Task: estimate the RPBE//r²SCAN+rVV10 result for the reaction O(g) → O(surface) on restructured C54 TiSi$_{2}$(001) with 5.1 O nm⁻² adsorbed on the initially bare surface (1.57 nm² cell) (remark: not checked against measurements; a rebuilt layer, which a real surface needn't reach).
Answer: mean energy of reaction for building up this coverage from zero -6.44 eV

Q: What does rev-vdW-DF2//r²SCAN+rVV10 give for the reaction 1/2 N2(g) → N(surface) on silver (111) surface, bare before adsorption, with 13.9 × 10¹⁴ N atoms/cm² adsorbed (0.86 nm² cell) (remark: r2SCAN+rVV10 missed its lab check; a rebuilt layer, which a real surface needn't reach; the slab may be too thin)?
A: The mean energy of reaction for building up this coverage from zero is 2.65 eV and the mean ΔE$_{rxn}$ from 10.4 nm⁻² up to this coverage is 2.99 eV.

Task: estimate the HSE06//r²SCAN+rVV10 result for the reaction HF(g) → HF(surface, split or whole) on GaN(0001) with three F for every four top Ga atoms, after adsorption of 3.8 HF per nm² (1.05 nm² cell) (remark: not checked against measurements; a rebuilt layer, which a real surface needn't reach; the polar slab has an unscreened field).
Answer: mean energy of reaction for building up this coverage from zero -1.32 eV and mean ΔE$_{rxn}$ from 1.9 nm⁻² up to this coverage -1.35 eV

Q: What does HSE06//r²SCAN+rVV10 give for the reaction HF(g) → HF(surface, split or whole) on tetragonal SrTiO$_{3}$(001) surface with SrO termination, bare to begin with, plus 14.9 adsorbed HF per nm² (1.21 nm² cell) (remark: not checked against measurements; a rebuilt layer, which a real surface needn't reach)?
A: The mean energy of reaction for building up this coverage from zero is -1.50 eV and the mean ΔE$_{rxn}$ from 9.9 nm⁻² up to this coverage is -1.33 eV.

Task: estimate the RPBE//r²SCAN+rVV10 result for the reaction 1/2 Cl2(g) → Cl(surface) on initially bare Co(0001), after adsorbing 19.0 Cl per nm² (0.63 nm² cell) (remark: r2SCAN+rVV10 missed its lab check; a lower structure may exist; a rebuilt layer, which a real surface needn't reach; its electronic state is in doubt).
Answer: mean energy of reaction for building up this coverage from zero -0.98 eV and mean ΔE$_{rxn}$ from 14.3 nm⁻² up to this coverage -0.68 eV

Q: What does rev-vdW-DF2//r²SCAN+rVV10 give for the reaction HBr(g) → Br(surface) + 1/2 H2(g) on iridium (100) surface, bare before adsorption, with 0.9 × 10¹⁴ Br atoms/cm² adsorbed (1.18 nm² cell) (remark: r2SCAN+rVV10 missed its lab check)?
A: The mean energy of reaction for building up this coverage from zero is -1.59 eV.

Task: estimate the HSE06//r²SCAN+rVV10 result for the reaction 1/2 Br2(g) → Br(surface) on initially unpassivated silicon (111), 2×2 adatom model with rest atoms, after adsorbing 15.6 bromine atoms per nm² (1.53 nm² cell) (remark: r2SCAN+rVV10 missed its lab check on metals; a rebuilt layer, which a real surface needn't reach).
Answer: mean energy of reaction for building up this coverage from zero -1.36 eV and mean ΔE$_{rxn}$ from 11.7 nm⁻² up to this coverage -0.71 eV

Q: What does r²SCAN+rVV10 give for the reaction O(surface) + H2S(g) → S(surface) + H2O(g) on initially bare rutile GeO2(110), after replacing 1.9 O per nm² by S (1.07 nm² cell) (remark: not checked against measurements; sensitive to the slab's thickness)?
A: The mean energy of reaction for building up this coverage from zero is 0.05 eV and the mean ΔE$_{rxn}$ from 0.9 nm⁻² up to this coverage is 0.10 eV.

Q: What does HSE06//r²SCAN+rVV10 give for the reaction O(surface) + F2(g) → 2 F(surface) + 1/2 O2(g) on (1-102)-oriented α-phase Al$_{2}$O$_{3}$ (initially adsorbate-free) with 2 F substituted per O removed, at 0.8 O removed per nm² (1.22 nm² cell) (remark: not checked against measurements)?
A: The mean energy of reaction for building up this coverage from zero is -5.15 eV.

Task: estimate the rev-vdW-DF2//r²SCAN+rVV10 result for the reaction 1/2 O2(g) → O(surface) on Ge(100)-(2×1) + 1 Cl per dimer atom + 3.1 O/nm² (1.28 nm² cell) (remark: r2SCAN+rVV10 missed its lab check on metals; a rebuilt layer, which a real surface needn't reach).
Answer: mean energy of reaction for building up this coverage from zero -2.29 eV and mean ΔE$_{rxn}$ from 1.6 nm⁻² up to this coverage -2.19 eV

Task: estimate the rev-vdW-DF2//r²SCAN+rVV10 result for the reaction 1/2 O2(g) → O(surface) on initially bare Pd(111), after adsorbing 7.6 O per nm² (0.79 nm² cell) (remark: r2SCAN+rVV10 missed its lab check; a rebuilt layer, which a real surface needn't reach; its electronic state is in doubt; r2SCAN+rVV10's magnetism here may be an artefact).
Answer: mean energy of reaction for building up this coverage from zero -1.07 eV and mean ΔE$_{rxn}$ from 5.1 nm⁻² up to this coverage -0.62 eV

Q: What does rev-vdW-DF2//r²SCAN+rVV10 give for the reaction HBr(g) → HBr(surface, split or whole) on initially clean bixbyite Y$_{2}$O$_{3}$(111) after adsorption of 0.5 HBr/nm² (1.94 nm² cell) (remark: not checked against measurements)?
A: The mean energy of reaction for building up this coverage from zero is -3.30 eV.

Q: What does HSE06//r²SCAN+rVV10 give for the reaction HF(g) → HF(surface, split or whole) on C(100)-(2×1):H diamond, one H per dimer atom, loaded with 2.0 adsorbed HF per nm² (1.01 nm² cell) (remark: r2SCAN+rVV10 missed its lab check on metals; a rebuilt layer, which a real surface needn't reach)?
A: The mean energy of reaction for building up this coverage from zero is 0.51 eV and the mean ΔE$_{rxn}$ from 1.0 nm⁻² up to this coverage is -0.27 eV.

Task: estimate the rev-vdW-DF2//r²SCAN+rVV10 result for the reaction HBr(g) → Br(surface) + 1/2 H2(g) on rhodium (111) surface, bare before adsorption, with 5.4 × 10¹⁴ Br atoms/cm² adsorbed (0.75 nm² cell) (remark: r2SCAN+rVV10 missed its lab check; r2SCAN+rVV10's magnetism here may be an artefact).
Answer: mean energy of reaction for building up this coverage from zero -1.64 eV

Task: estimate the r²SCAN+rVV10 result for the reaction Br(g) → Br(surface) on initially bare Nb(110), after adsorbing 9.8 Br per nm² (0.92 nm² cell) (remark: this method missed its lab check).
Answer: mean energy of reaction for building up this coverage from zero -4.02 eV

Task: estimate the r²SCAN+rVV10 result for the reaction 1/2 H2(g) → H(surface) on H-covered ZrN(100) at a coverage of 14.3 H atoms/nm², starting from the clean surface (0.84 nm² cell) (remark: not checked against measurements; a rebuilt layer, which a real surface needn't reach).
Answer: mean energy of reaction for building up this coverage from zero -0.13 eV and mean ΔE$_{rxn}$ from 9.5 nm⁻² up to this coverage -0.10 eV

Task: estimate the RPBE//r²SCAN+rVV10 result for the reaction H2O(g) → O(surface) + H2(g) on CoSi$_{2}$(111) with Si–Co–Si trilayer termination and 12.8 O atoms nm⁻² adsorbed on the initially clean surface (1.10 nm² cell) (remark: not checked against measurements; a rebuilt layer, which a real surface needn't reach).
Answer: mean energy of reaction for building up this coverage from zero -1.16 eV

Task: estimate the RPBE//r²SCAN+rVV10 result for the reaction HCl(g) → HCl(surface, split or whole) on clean (111) surface of Cu$_{2}$O following HCl adsorption to a coverage of 9.7 molecules/nm² (1.24 nm² cell) (remark: not checked against measurements; a rebuilt layer, which a real surface needn't reach).
Answer: mean energy of reaction for building up this coverage from zero -0.92 eV and mean ΔE$_{rxn}$ from 7.3 nm⁻² up to this coverage -0.76 eV

Task: estimate the (RPA+rSE)@PBEsol//r²SCAN+rVV10 result for the reaction HF(g) → HF(surface, split or whole) on hydroxylated monoclinic ZrO2(001), with 7.5 bridging OH per nm², after adsorbing 0.9 HF per nm² (1.07 nm² cell) (remark: not checked against measurements; rSE may overbind here).
Answer: mean energy of reaction for building up this coverage from zero -1.55 eV

Task: estimate the RPBE//r²SCAN+rVV10 result for the reaction O(surface) + Br2(g) → 2 Br(surface) + 1/2 O2(g) on bare hexagonal La$_{2}$O$_{3}$(0001) after exchange of 3.3 O/nm², each for 2 Br (1.20 nm² cell) (remark: not checked against measurements; a rebuilt layer, which a real surface needn't reach).
Answer: mean energy of reaction for building up this coverage from zero -0.94 eV

Task: estimate the rev-vdW-DF2//r²SCAN+rVV10 result for the reaction H(surface) + HF(g) → F(surface) + H2(g) on F-for-H exchanged 4H-SiC(000-1) (12.2 per nm²) starting from one H on every top C (0.98 nm² cell) (remark: r2SCAN+rVV10 missed its lab check on metals; a rebuilt layer, which a real surface needn't reach; on the hexagonally stacked one of this polytype's two terraces).
Answer: mean energy of reaction for building up this coverage from zero -0.12 eV and mean ΔE$_{rxn}$ from 9.2 nm⁻² up to this coverage -1.12 eV

Q: What does rev-vdW-DF2//r²SCAN+rVV10 give for the reaction 1/2 I2(g) → I(surface) on initially bare InP(110), after adsorbing 8.2 I per nm² (1.47 nm² cell) (remark: r2SCAN+rVV10 missed its lab check on metals; a rebuilt layer, which a real surface needn't reach)?
A: The mean energy of reaction for building up this coverage from zero is -1.10 eV and the mean ΔE$_{rxn}$ from 5.4 nm⁻² up to this coverage is -0.76 eV.

Q: What does r²SCAN+rVV10 give for the reaction 1/2 N2(g) → N(surface) on molybdenum (211) surface, bare before adsorption, with 4.1 × 10¹⁴ N atoms/cm² adsorbed (0.97 nm² cell) (remark: this method missed its lab check; a rebuilt layer, which a real surface needn't reach; r2SCAN+rVV10's magnetism here may be an artefact)?
A: The mean energy of reaction for building up this coverage from zero is -1.68 eV and the mean ΔE$_{rxn}$ from 2.1 nm⁻² up to this coverage is -1.71 eV.

Q: What does r²SCAN+rVV10 give for the reaction 1/2 O2(g) → O(surface) on initially bare Au(111), after adsorbing 3.4 O per nm² (0.87 nm² cell) (remark: this method missed its lab check; a rebuilt layer, which a real surface needn't reach)?
A: The mean energy of reaction for building up this coverage from zero is -0.13 eV and the mean ΔE$_{rxn}$ from 1.1 nm⁻² up to this coverage is -0.10 eV.

Q: What does rev-vdW-DF2//r²SCAN+rVV10 give for the reaction N(surface) + 3/2 F2(g) → 3 F(surface) + 1/2 N2(g) on initially bare cubic TaN(100), after replacing 7.8 N per nm² by 3 F each (0.77 nm² cell) (remark: not checked against measurements; a rebuilt layer, which a real surface needn't reach; r2SCAN+rVV10's magnetism here may be an artefact; the slab may be too thin; the starting surface has a lower form)?
A: The mean energy of reaction for building up this coverage from zero is -10.79 eV.

Task: estimate the rev-vdW-DF2//r²SCAN+rVV10 result for the reaction 1/2 F2(g) → F(surface) on copper (100) surface, bare before adsorption, with 1.0 × 10¹⁴ F atoms/cm² adsorbed (1.01 nm² cell) (remark: r2SCAN+rVV10 missed its lab check).
Answer: mean energy of reaction for building up this coverage from zero -2.97 eV

Task: estimate the RPBE//r²SCAN+rVV10 result for the reaction OH(surface) + 1/2 Br2(g) → Br(surface) + 1/2 O2(g) + 1/2 H2(g) on β-Si$_{3}$N$_{4}$(0001) with 6.0 OH and 6.0 NH per nm², after replacing 2.0 OH per nm² by Br (1.50 nm² cell) (remark: not checked against measurements; the starting surface has a lower form).
Answer: mean energy of reaction for building up this coverage from zero 2.23 eV

Task: estimate the RPBE//r²SCAN+rVV10 result for the reaction 1/2 O2(g) → O(surface) on (010)-oriented NiSi (Pnma axes, b shortest) with 28.3 oxygen atoms per square nanometer adsorbed on its previously bare surface (1.13 nm² cell) (remark: not checked against measurements; a rebuilt layer, which a real surface needn't reach; r2SCAN+rVV10's magnetism here may be an artefact; the starting surface has a lower form).
Answer: mean energy of reaction for building up this coverage from zero -3.37 eV and mean ΔE$_{rxn}$ from 21.3 nm⁻² up to this coverage -3.26 eV

Q: What does RPBE//r²SCAN+rVV10 give for the reaction 1/2 Cl2(g) → Cl(surface) on ruthenium (10-10) surface, bare before adsorption, with 2.2 × 10¹⁴ Cl atoms/cm² adsorbed (0.92 nm² cell) (remark: r2SCAN+rVV10 missed its lab check; its electronic state is in doubt; r2SCAN+rVV10's magnetism here may be an artefact)?
A: The mean energy of reaction for building up this coverage from zero is -2.22 eV and the mean ΔE$_{rxn}$ from 1.1 nm⁻² up to this coverage is -2.22 eV.

Q: What does HSE06//r²SCAN+rVV10 give for the reaction F(g) → F(surface) on F-covered GaAs(110) at a coverage of 11.8 F atoms/nm², starting from the clean surface (1.35 nm² cell) (remark: r2SCAN+rVV10 missed its lab check on metals; a rebuilt layer, which a real surface needn't reach)?
A: The mean energy of reaction for building up this coverage from zero is -4.11 eV.